Calculated properties

At the r²SCAN+rVV10 level, the reaction O-H* + InCl3 → O-InCl2* + HCl (first ligand exchange) on a-InGaZnO4 slab with a surface OH concentration of 6.9 per nm² (1.16 nm² cell) (remark: one patch of a glass that a learned potential made) shows a highest occupied orbital energy E_HOMO of the reacted slab (vacuum level at zero, any gaseous product desorbed) of -6.51 eV, an E_LUMO of the reacted slab vs. vacuum (any gas-phase product removed) of -4.68 eV and an outward dipole moment change Δμ per cell after the reaction step, relative to the surface before it, excluding any gas-phase product of -0.45 e Å.

According to transition-state theory on rev-vdW-DF2//r²SCAN+rVV10, bis(cyclopentadienyl)ruthenium adsorbed on a full inhibitor layer of bis(dimethylamino)dimethylsilane (bound by SiMe2(NMe2)2 + H* → SiC4H12N* + C2H7N; 0.7 per nm²) on model SiOCH: methylated a-SiO2, 2.8 Si-CH3 nm⁻², 1.4 OH nm⁻² (1.45 nm² cell, gas at 10 Pa) (remark: not checked against measurements; one patch of a glass that a learned potential made; the slab may have a lower form; with estimated vibrations) has a log10 θ_mol,eq (fractional, non-reactive) at 250 °C of -7.7.